Calculated properties

Calculations on wurtzite GaN doped with Sc (25% of all cation sites), with the dopants filling adjacent c-planes in sequence (stress-free, Ga36Sc12N48 cell) with DFT (PBEsol) (remark: not checked against measurements) yield an electromechanical coupling kt² of 1.9 %. Calculations on a free pair of neutral helium and krypton atoms (lowest electronic state found, spin-unrestricted) with scalar-relativistic r2SCAN yield a net number of unpaired spins (0.07 Å apart) of 0.00, a net number of unpaired spins (0.15 Å apart) of 0.00, a net number of unpaired spins (0.2 Å apart) of 0.00, a net number of unpaired spins (0.25 Å apart) of 0.00, a net number of unpaired spins (0.3 Å apart) of 0.00 and a net number of unpaired spins (0.35 Å apart) of 0.00. With PBEsol on r2SCAN+rVV10 geometries, we obtain for a shorted capacitor of wurtzite Al0.67Sc0.33N (0001) between W-ended WN(0001) electrodes (8 cation planes thick, ordered alloy with zigzag chains of the rarer cation, NiAs-type WN strained to fit the film, abrupt single-domain model) (remark: the same calculation in HSE06 missed its lab check) an electron barrier (interface that the polarization points away from) of 0.42 eV, an electron barrier (interface that the polarization points toward) of 1.27 eV, a hole barrier (interface that the polarization points away from) of 2.44 eV and a hole barrier (interface that the polarization points toward) of 1.60 eV. With optB88-vdW//r2SCAN+rVV10, we obtain for the reaction O-H* + TiCl4 → O-TiCl3* + HCl on amorphous Al2O3 with 7.2 OH per nm² (1.11 nm² cell) (remark: r2SCAN+rVV10 missed its lab check on barriers; one patch of a glass that a learned potential made; other bonds change too; the slab has a lower form) an activation barrier (from the adsorbed state) of 0.59 eV and a transition-state energy (relative to the separated reactants) of -0.92 eV. Calculations on the gas-phase reaction Al(dmap)(CH3)2 → Al(CH3N(CH3)CHCH(CH3)O)(CH3) + CH4 (dmap: 1-dimethylamino-2-propoxide) with PBE0-D3(BJ) (remark: the same calculation in ωB97M-V missed its lab check on main-group barriers) yield an activation enthalpy at 298 K (one step) of 249.3 kJ/mol and an activation entropy at 298 K and 1 bar (one step) of -5 J/(mol K). Calculations on the gas-phase bond fission of BHF₂ yielding BHF + F with CCSD(T)//ωB97X-D3(BJ) (remark: not checked against measurements) yield a bond dissociation energy at 0 K of 7.41 eV. Calculations on a hydroxyl's H at interstitial H (charge +1) in amorphous InGaZnO_x (In/Ga/Zn molar ratio 2/1/3) with r2SCAN meta-GGA (remark: such values missed their lab check, which had only other elements; a learned potential made the glass; some sites include a lasting rearrangement of the glass) yield a size of the quadrupole coupling C_Q of ²H (mean over 8 sites) of 0.215 MHz, a size of the quadrupole coupling C_Q of ²H (lowest of 8 sites) of 0.147 MHz, a size of the quadrupole coupling C_Q of ²H (highest of 8 sites) of 0.281 MHz and a scatter (1σ) of the size of the quadrupole coupling C_Q of ²H (over 8 sites) of 0.051 MHz. With transition-state theory on r2SCAN+rVV10, we obtain for the reaction O-H* + SiH3(NSi2H6) → O-SiH2(NSi2H6)* + H2 on methylated a-SiO₂ (SiOCH model) with 2.8 Si-CH₃ and 1.4 OH per nm² (1.45 nm² cell, gas at 10 Pa) (remark: this method missed its lab check on sticking probabilities; one patch of a glass that a learned potential made; the slab may have a lower form; with estimated vibrations) a log10 of the prefactor of the reaction from the adsorbed state in s⁻¹ (250 °C) of 11.3 and a log10 of the rate constant of the reaction from the adsorbed state in s⁻¹ (250 °C) of -0.7. With ωB97X-D3(BJ), we obtain for the transition state for the gas-phase abstraction reaction Ti(CH₃)Cl₃ + H → Ti(CH₃)Cl₂ + HCl (doublet path) a Ti-Cl distance (breaking bond) of 2.24 Å, a Ti-Cl Mayer bond order (breaking bond) of 0.99, a H-Cl distance (forming bond) of 2.09 Å and a H-Cl Mayer bond order (forming bond) of 0.16. Calculations on atomic H adsorbed on Al/Ni-terminated NiAl(110) precovered with 5.3 CH3 per nm² (0.94 nm² cell) with rev-vdW-DF2 yield a net Bader charge on the adsorbate of -0.41 e, a work function change on adsorption of -0.05 eV and a highest harmonic wavenumber of the adsorbate of 1140 cm-1. Calculations on La-for-Al substitution in the W(110)/a-Al₂O₃/W(110) stack (excess O: 6.2 nm⁻²) (2.9 Å from the electrode's outer plane at interface 1, at a site bonded to 4 O, 8.8×10¹³ per cm²) with LAK (remark: one site in one model; includes a wider rearrangement of the stack; not checked against measurements) yield a formation energy at the electrode's Fermi level (against double hcp La and fcc Al) of 0.38 eV. Calculations on gaseous Ta(tBu)F4⁺ (doublet, cation of: (tert-butyl)tetrafluorotantalum) with ωB97X-D3(BJ) yield a lowest Hirshfeld spin population on one F atom of 0.00 and a highest Hirshfeld spin population on one F atom of 0.04.